{"formula": "amorphous InZnO_x (In/Zn = 1/1)", "case": "nearest metal to an H on metal at interstitial H (charge -1)", "xc": "r2SCAN ΔSCF", "remark": "not checked against measurements; a learned potential made the glass; some sites aren't minima in HSE06; some sites include a lasting rearrangement of the glass; most sites probably have a lower form", "1σ spread of the In 3d core-level binding-energy shift over 11 sites where that atom is In [eV]": 0.27}
{"formula": "amorphous InGaZnO4", "case": "metal with a share of the trapped electrons at an O vacancy holding one H (charge -1; with two electrons trapped on metals)", "xc": "r2SCAN ΔSCF", "remark": "not checked against measurements; a learned potential made the glass; most sites may ionize in a larger cell; some sites aren't minima in HSE06; some sites include a lasting rearrangement of the glass; most sites are probably less stable than at charge +1", "1σ spread of the In 3d core-level binding-energy shift over 50 sites where that atom is In [eV]": 0.32}